Calculated properties

* ordered Sr0.5Ca0.5AgO2 (space group C2/m, #12): PBEsol ΔHf -1.59 eV atom⁻¹
* Al3Nb2Ni (space group R-3m, #166): PBEsol ΔHf -0.50 eV atom⁻¹
* Br2IK (space group P6_3/mmc, #194): r²SCAN ΔHf -1.17 eV atom⁻¹
* ordered Mo0.5W0.5ZrS4 (space group P3m1, #156): rVV10 ΔHf -1.13 eV atom⁻¹
* Sn2ZrSe5Te (space group P3m1): LDA (remark: doubtful: it includes the strain energy of another functional's geometry) ΔHf -0.63 eV atom⁻¹
* Ga2Rh2U (space group Fmmm, #69): MACE-MPA-0 (machine-learned potential) ΔHf -0.46 eV atom⁻¹
* ordered Ba0.5Sr0.5Si2 (space group P6/mmm, #191): OFR2 (remark: doubtful: it includes the strain energy of another functional's geometry) ΔHf -0.38 eV atom⁻¹
* Ir4SnZn3 (space group I4/mmm, #139): r²SCAN ΔHf -0.22 eV atom⁻¹
* Cu5La (space group F-43m, #216): r²SCAN ΔHf -0.09 eV atom⁻¹ [measured: Cu5La (P6/mmm): formation enthalpy -75.7 kJ/mol (298 K)]
* cubic I6K2Sn: r²SCAN ΔHf -1.11 eV atom⁻¹
* Ba6FeCoC8 (space group P-1): r²SCAN ΔHf -0.08 eV atom⁻¹
* Pb4Rh2Au2CN (space group I4/mmm): PBEsol ΔHf 0.42 eV atom⁻¹